{"formula": "LaMg4Co intermetallic", "sg": "#51", "xc": "r2SCAN", "plasma frequency [eV]": 3.25, "rms Fermi velocity [×10⁵ m/s]": 4.48, "resistivity times mean free path [×10⁻¹⁶ Ω m²]": 22.4, "lowest plasma frequency [eV]": 2.82, "highest plasma frequency [eV]": 3.87, "resistivity times mean free path along best axis [×10⁻¹⁶ Ω m²]": 16.5}
{"formula": "As3PSe2Y6", "sg": "#12", "xc": "r2SCAN", "plasma frequency [eV]": 4.12, "rms Fermi velocity [×10⁵ m/s]": 7.89, "resistivity times mean free path [×10⁻¹⁶ Ω m²]": 23.4, "lowest plasma frequency [eV]": 3.99, "highest plasma frequency [eV]": 4.25, "resistivity times mean free path along best axis [×10⁻¹⁶ Ω m²]": 21.9}
{"formula": "Pt5CdSb (platinum cadmium antimonide)", "sg": "#123", "xc": "r2SCAN", "plasma frequency [eV]": 4.81, "rms Fermi velocity [×10⁵ m/s]": 6.45, "resistivity times mean free path [×10⁻¹⁶ Ω m²]": 15.0, "lowest plasma frequency [eV]": 4.70, "highest plasma frequency [eV]": 5.01, "resistivity times mean free path along best axis [×10⁻¹⁶ Ω m²]": 14.9}
{"formula": "SrCu3Ga", "sg": "Imma", "xc": "r2SCAN", "plasma frequency [eV]": 3.46, "rms Fermi velocity [×10⁵ m/s]": 4.47, "resistivity times mean free path [×10⁻¹⁶ Ω m²]": 20.3, "lowest plasma frequency [eV]": 3.17, "highest plasma frequency [eV]": 3.67, "resistivity times mean free path along best axis [×10⁻¹⁶ Ω m²]": 18.4}
{"formula": "HfZrFe intermetallic", "sg": "#12", "xc": "r2SCAN", "plasma frequency [eV]": 2.41, "rms Fermi velocity [×10⁵ m/s]": 2.45, "resistivity times mean free path [×10⁻¹⁶ Ω m²]": 22.4, "lowest plasma frequency [eV]": 1.84, "highest plasma frequency [eV]": 3.12, "resistivity times mean free path along best axis [×10⁻¹⁶ Ω m²]": 14.0}
{"formula": "CaAgBi intermetallic", "sg": "#194", "xc": "r2SCAN+rVV10", "plasma frequency [eV]": 0.78, "rms Fermi velocity [×10⁵ m/s]": 3.82, "resistivity times mean free path [×10⁻¹⁶ Ω m²]": 350, "lowest plasma frequency [eV]": 0.44, "highest plasma frequency [eV]": 0.90, "resistivity times mean free path along best axis [×10⁻¹⁶ Ω m²]": 272}
{"formula": "Y5CuAl4 intermetallic", "sg": "#123", "xc": "r2SCAN", "plasma frequency [eV]": 2.95, "rms Fermi velocity [×10⁵ m/s]": 3.33, "resistivity times mean free path [×10⁻¹⁶ Ω m²]": 23.7, "lowest plasma frequency [eV]": 2.23, "highest plasma frequency [eV]": 3.25, "resistivity times mean free path along best axis [×10⁻¹⁶ Ω m²]": 19.3}
{"formula": "AuNb4Te8 (gold niobium telluride)", "sg": "#166", "xc": "r2SCAN+rVV10", "plasma frequency [eV]": 2.45, "rms Fermi velocity [×10⁵ m/s]": 3.37, "resistivity times mean free path [×10⁻¹⁶ Ω m²]": 29.8, "lowest plasma frequency [eV]": 1.37, "highest plasma frequency [eV]": 2.84, "resistivity times mean free path along best axis [×10⁻¹⁶ Ω m²]": 23.0}